First-principles data

According to GGA-PBEsol, TiTaO4 (space group Cmmm) has a formation energy from the elements of -2.96 eV/atom.

According to MACE-MPA-0+D3(BJ) (machine-learned potential), Al$_4$B$_4$N$_4$As$_3$P (space group P-6m2) (remark: doubtful: it relaxed to a cell whose proportions differ from the given one's by over 8%) has a formation energy from the elements of -0.29 eV/atom.